compound & space group & method & remark & result \\
\hline
Al3FeLa & No. 221 & r2SCAN & - & largest on-site spin moment (sphere-integrated) 1.08 μB \\
Ca4LaSr2 & No. 156 & r2SCAN & metallic, and in good metals electrons carry most of the heat & K/G 1.84; v_l 3.44 km/s; v_t 1.93 km/s; mean sound velocity v_m 2.15 km/s; Debye temp. 178 K; amorphous limit of the lattice thermal conductivity 0.32 W/mK \\
ErLi3Sb2 & No. 164 & r2SCAN & - & imaginary part of the dielectric constant due to interband transitions at 3 eV 14; imaginary part of the dielectric constant due to interband transitions at 5 eV 11 \\
Pd3BiSb & C2/m & r2SCAN & - & unscreened free-carrier plasma energy ħω_p 4.58 eV; smallest principal value of unscreened ħω_p 4.11 eV; energy of the lowest plasmon mode 13.13 eV; negative of the ratio of the real to the imaginary part of the permittivity at 633 nm 0.46; fraction of incident sunlight absorbed by an opaque specimen 35 %; luminous transmittance T_lum for a 10 nm thin film 28 % \\
Au2HfTe3 & No. 12 & HSE06 & - & calculated min. direct gap 0.81 eV; bandgap calculated with spin–orbit coupling (SOC) 0.71 eV; calculated spin-orbit-corrected direct band-gap energy 0.81 eV \\
CaRh3Sn2 & No. 191 & r2SCAN & - & formation energy from the elements -0.57 eV atom⁻¹ \\
Fe2GaRh4Zn & No. 123 & r2SCAN & - & bulk modulus K 217 GPa \\
Ni2PtSb & No. 123 & r2SCAN & - & number of 5p electrons per antimony atom in filled states 3.4; band center ε_5p − E_F of occupied Sb states -5.64 eV \\